PBEsol ΔSCF on HSE06 geometries run on SiO2 on (001) silicon (model 2), Si atom (bonded to 4 Si at 2.33 to 2.35 Å; 3.1 Å from the defect's centre; 6.5 Å into the Si from the interface) at interstitial H (charge +1; 7.3 Å into the Si from the interface) in a stack (remark: atoms' shifts narrowly missed their lab check; one small model of the interface; the frozen core made Si's shifts 12% too large in test molecules) finished: core-level Si 2p binding-energy shift (relative to the mean line inside the Si without the defect) = 0.31 eV, initial-state part of the Si 2p shift (relative to the mean line inside the Si without the defect) = 0.30 eV, final-state (screening) part of the Si 2p shift (relative to the mean line inside the Si without the defect) = 0.01 eV